Simulation summary

Formula, Symmetry, Case, Method, Remark, Result
reaction of RuOF₄ with HCOOH to form RuO(HCOO)F₃ and HF in the gas phase, -, -, ωB97M-V//ωB97X-D3(BJ) (ωB97X-V for some structures), this method missed its lab check on activation energies; the saddle lies below the separated products, "activation enthalpy at 298 K (from separated reactants, singlet path) -21.9 kJ/mol"
antipolar Pbca-HfO₂ with 6.25% of the host cations replaced by yttrium and 3.12% by molybdenum, -, "fully relaxed, single Hf₂₉Y₂MoO₆₄ SQS", r2SCAN, not checked against measurements, energy relative to the polar Pca21 phase -14.4 meV per formula unit
"initially bare Ir(100), after adsorbing 20.4 O per nm²", -, 1.18 nm² cell, r2SCAN+rVV10, "a rebuilt layer, which a real surface needn't reach; r2SCAN+rVV10's magnetism here may be an artefact; this coverage is unstable against its neighbours, or a lower structure was missed", mean Bader charge before the modification (surface Ir bonded to 1 O of the added atoms) 0.03 e; mean Bader charge after the modification (surface Ir bonded to 1 O of the added atoms) 0.30 e; mean length of the intact back bonds to Ir before the modification (surface Ir bonded to 1 O of the added atoms) 2.699 Å; mean length of the intact back bonds to Ir after the modification (surface Ir bonded to 1 O of the added atoms) 2.705 Å
"InMe3 adsorbed on Co(0001), with a full layer of H in fcc hollows", -, "not dissociated, surface concentration 1.19E14 cm-2", r2SCAN+rVV10, not checked against measurements, adsorption energy (negative if bound) -0.68 eV
rutile O₂Sn, -, "In_Sn–N_O pair, charge +3, C1 symmetry, local vibrational mode: the highest of 2 found about its light atoms", RPBE at r2SCAN's lattice, "its lab check passed, but had no case like this", harmonic wavenumber 1033 cm-1
amorphous In-Ga-Zn oxide (In:Ga:Zn = 5:1:6), -, "O atom (of a hydroxyl; neighbours Zn at 2.05 Å (which has 4 O), In at 2.18 Å (6 O), In at 2.22 Å (5 O); H at 1.020 Å; 1.02 Å from the defect) at interstitial H (charge +1; as a hydroxyl; nearest metals Zn at 2.2 Å, In at 2.5 Å, Zn at 2.5 Å, In at 2.5 Å and In at 2.6 Å)", r2SCAN, "not checked against measurements; a learned potential made the glass; without the cell's charged background, about 0.2 eV higher per unit of positive charge; with the core hole its sign may differ", initial-state O 1s binding-energy shift (relative to its element's mean in the defect-free film) 0.25 eV; initial-state O 1s binding-energy shift (relative to the same atom without the defect) 0.71 eV
the reaction Si3H8* → SiH3SiH2* + SiH3* on Ni-terminated δ-Ni2Si(100) (axes b < a < c) precovered with 5.7 CO per nm², -, 1.05 nm² cell, harmonic transition-state theory on optB88-vdW//rev-vdW-DF2, "the same calculation in rev-vdW-DF2 missed its lab check on clean surfaces' barriers; the barrier may be too high, as the path starts above the reactants' lowest state", "log10 of the reaction probability per collision from the gas (300 °C, if the layer doesn't block it) -3.0"
monoclinic HfO₂, "P2₁/c, no. 14", "Sn_Hf–Ta_Hf pair, spin magnetic moments of 0 and 1 μB in charge states -1 and -2, respectively, metastable in charge state -1", r2SCAN, "from an extrapolated curve; such barriers missed their lab check, and real ones can be far lower", classical capture barrier from the configuration-coordinate curves (electron capture at charge -1) 0.05 eV; Marcus capture barrier (electron capture at charge -1) 0.05 eV